Computed values

| formula | system | method | remark | quadrupole coupling C_Q of ⁷¹Ga [MHz] |
|---|---|---|---|---|
| amorphous InGaZnO4 of low density (5.24 g/cm³) | Ga atom (bonded to 4 O; 2.76 Å from the defect) at interstitial H (charge -1; as H on metal; nearest metals Ga at 1.5 Å, Ga at 2.8 Å, Zn at 3.0 Å, Ga at 3.1 Å and Zn at 3.7 Å) | LAK on r2SCAN geometries | such values missed their lab check; a learned potential made the glass; usually not the lowest form at this charge | 14.3 |